DFT results

Calculations on Sr2ZnPAs [P21/m] with PBEsol+D3(BJ) yield a m$_e$* of 0.11 m0. Calculations on a 2D sheet of SbTeBr [P3m1] (1 monolayer) with rVV10 yield a m$_e$* of 0.16 m0. With revTPSS, we obtain for ScRa$_2$SbO$_6$ [Fm$\bar{3}$m] (remark: doubtful) a m$_e$* of 0.61 m0. Calculations on K2Pb2AsSb [P3m1] with GGA-PBEsol yield a m$_e$* of 0.29 m0.